Calculated properties

With DFT-PBE, we obtain for layered LiNiO2 [R-3m] (+0.75% biaxial strain in the (0001) plane) a magnetization M of 0.25 Bohr magnetons per atom.
Calculations on rhombohedral ordered NaTa0.5Nb0.5O3 [R3] (under uniaxial strain of -0.5% in the [0001] direction) with DFT-PBE (remark: doubtful) yield a hole effective mass (harmonic mean over directions) of 3.579 m_e.
With DFT-PBE, we obtain for thortveitite-type zinc pyrovanadate a ΔE_f of -2.03 eV per atom.
With DFT-PBEsol, we obtain for cubic ZrCoBi [F-43m] a ΔE_f of -0.52 eV per atom.
Calculations on cubic tungsten(VI) oxide [Pm-3m] (under uniaxial strain of -3% in the [110] direction) with DFT-r2SCAN yield a lowest optical phonon frequency at Γ (imaginary shown as negative) of -287.7 cm-1.
With DFT-HSE06, we obtain for LaYLu2O6 [R32] (on the lattice of LaYSc2O6) a theoretical energy band gap of 5.92 eV.
With MS2, we obtain for hexagonal ordered W0.25Mo0.75Ni [P-6m2] a near-Fermi-level density of states (DOS, window half-width ≈ 0.2 eV) of 0.991 states/eV per atom.
Calculations on tetragonal ordered Ba0.5Ca0.5HfO3 [P4/mmm] with optB88-vdW yield a theoretical energy band gap of 3.72 eV.
With optB86b-vdW, we obtain for tetragonal Ge2SiC [P-4m2] (-2% biaxial strain parallel to (100)) a V/N of 16.1 A^3/atom.
Calculations on hexagonal GeSi5 [P-6m2] with AM05 (remark: doubtful: it includes the strain energy of another functional's geometry) yield a ΔE_f of 0.02 eV per atom.
Calculations on rock salt lanthanum arsenide [Fm-3m] ((001) in-plane biaxial strain of -3%, no out-of-plane cell relaxation) with DFT-PBEsol yield an energy relative to the unstrained structure of 34.66 meV/atom and a half-trace of the in-plane stress tensor (compression negative) of -6.949 GPa.
Calculations on trigonal ordered In0.25Ga0.25Al0.5Sb [P3m1] with DFT-PBEsol yield a bulk modulus B of 49 GPa.
Calculations on tetragonal LaB2 [I4/mmm] (at the lattice parameters of LaC2) with DFT-r2SCAN yield a near-Fermi-level density of states (DOS, window half-width ≈ 0.2 eV) of 0.411 states/eV per atom and a Fermi velocity averaged over the Fermi surface of 7.114 10⁵ m/s.
With WC, we obtain for monoclinic Ta2NbN3 [Cm] (-2.4% biaxial strain parallel to (001)) a theoretical energy band gap of 0.00 eV.
With SevenNet-l3i5 (machine-learned potential), we obtain for hexagonal CdGa2SnO6 [P-6m2] a ΔE_f of -1.19 eV per atom.
With GFN1-xTB (tight binding), we obtain for trigonal ordered Ge0.625Si0.375 [P3m1] (under uniaxial strain of +1.6% in the [1-100] direction) an energy relative to the unstrained structure of 1.942 meV/atom and a longitudinal stress in uniaxial tension (+) or compression (−) of 1.639 GPa.